Calculated properties

When rhombohedral Hf3Si3N8 (R3) is calculated with HSE06@PBE, the calculated widest band gap in the vicinity of the Fermi level is 4.100 eV and the calculated energy separation between the highest filled and lowest empty states is 4.100 eV.